Formula, Method, Remark, Result
the reaction Rh(C2H4)2Cp(g) + AlCl3(g) + 2 H2(g) → RhAl(s) + CpH(g) + 2 C2H4(g) + 3 HCl(g), optB88-vdW//rev-vdW-DF2, "this method missed its lab check, putting depositions too far uphill", ZPE-uncorrected reaction energy (electronic energies only) 1.38 eV; ΔG at 200 °C with each gas at 1 bar -0.13 eV; ΔG at 300 °C with each gas at 1 bar -0.45 eV; ΔG at 400 °C with each gas at 1 bar -0.75 eV
reaction Ir(Cp)* → Ir* + (Cp)* on Si-terminated IrSi(011) (axes b < a < c), r²SCAN+rVV10//rev-vdW-DF2, this method puts whole depositions too far uphill, energy of reaction with all species adsorbed separately 1.62 eV